Task: estimate the DFT-r2SCAN result for the (11-20) surface of CdGaAsS [R3m].
Answer: ionization potential (IP) 5.60 eV

Q: What does DFT-r2SCAN give for the tetragonal strontium gallium tantalate(121) surface [I4/m, #87]?
A: The ionization potential (IP) is 5.52 eV.

Q: What does r²SCAN+U give for the (100) surface of CaMnGeO4 [Pnma]?
A: The ionization potential (IP) is 2.78 eV.

Task: estimate the r²SCAN+rVV10 result for the antiperovskite Mg₃SbN(100) surface.
Answer: ionization potential (IP) 4.85 eV

Task: estimate the r²SCAN+rVV10 result for the monoclinic TiCs₂Se₄(11-1) surface [C2/m, #12].
Answer: ionization potential (IP) 4.51 eV

Q: What does DFT-r2SCAN give for the tetragonal MnSr₂SbO₆(112) surface [I4/m, #87]?
A: The ionization potential (IP) is 5.62 eV.

Task: estimate the DFT-r2SCAN result for the monoclinic CuNdTe₂(11-1) surface [P2₁/c, #14] (remark: 4f levels left out).
Answer: ionization potential (IP) 4.95 eV

Task: estimate the DFT-r2SCAN result for the monoclinic NaP₄N₇(100) surface [C2/c, #15].
Answer: ionization potential (IP) 5.52 eV

Q: What does DFT-r2SCAN give for the (110) surface of CaCdZn2O4 [I-42m]?
A: The ionization potential (IP) is 5.69 eV.

Q: What does r²SCAN+U give for the orthorhombic nickel sulfate(112) surface [Cmcm, #63]?
A: The ionization potential (IP) is 7.90 eV.

Q: What does DFT-r2SCAN give for the cubic GaSc₃O₆(111) surface [Ia-3, #206]?
A: The ionization potential (IP) is 6.48 eV.

Task: estimate the r²SCAN+rVV10 result for the monoclinic Pb₂Te₃(11-1) surface [C2/c, #15].
Answer: ionization potential (IP) 4.47 eV

Task: estimate the DFT-r2SCAN result for the tetragonal MnSrSb₂(102) surface [P4/nmm, #129].
Answer: ionization potential (IP) 3.74 eV

Q: What does DFT-r2SCAN give for the orthorhombic Sn₂CaO₄(011) surface [Imma, #74]?
A: The ionization potential (IP) is 3.67 eV.

Task: estimate the DFT-r2SCAN result for the trigonal Ta₄Ba₅O₁₅(0001) surface [P-3m1, #164].
Answer: ionization potential (IP) 4.97 eV

Task: estimate the DFT-r2SCAN result for the tetragonal Sr₃Ge₂O₇(001) surface [I4/mmm, #139].
Answer: ionization potential (IP) 3.79 eV